Simulation summary

an unsupported 7-cation-layer Hf$_{0.5}$Zr$_{0.5}$O$_2$ (011) slab cleaved from the centrosymmetric orthorhombic Pbcn phase (indices based on a 4.9 × 5.7 × 5.2 Å unit cell, layered Hf/Zr ordering, bare surfaces) was studied in r²SCAN+rVV10 (remark: not checked against measurements), where its surface stress along the cell's 4.95 Å edge (positive if tensile) equals -2.47 N/m, its surface stress perpendicular to the cell's 4.95 Å edge (positive if tensile) equals -0.82 N/m and its magnitude of the shear surface stress along the cell's 4.95 Å edge equals 0.15 N/m.